Calculated properties

crystal  case  method  remark  turning-point distance for a collision energy of 1 eV [Å]  turning-point distance for a collision energy of 3 eV [Å]  turning-point distance for a collision energy of 10 eV [Å]  turning-point distance for a collision energy of 30 eV [Å]  turning-point distance for a collision energy of 100 eV [Å]  turning-point distance for a collision energy of 300 eV [Å]
an isolated pair of neutral Ar and Br atoms  lowest electronic state found, head-on collision, by centre-of-mass energy  scalar-relativistic CCSD(T)  not checked against measurements  2.348  2.048  1.698  1.364  1.056  0.780
isolated neutral Rh–Pb atom pair  lowest state found, head-on (180° c.m. scattering), c.m. energies  scalar-relativistic ωB97M-V  not checked against measurements; lacks spin-orbit coupling, which matters here  1.979  1.897  1.736  1.531  1.263  1.006